Within LDA, Ir$_6$CrMn in #187 (remark: doubtful: it includes the strain energy of another functional's geometry) is found to have a formation energy referenced to the P63/mmc phases of CrIr$_3$ and MnIr$_3$ of -6.667 meV/atom.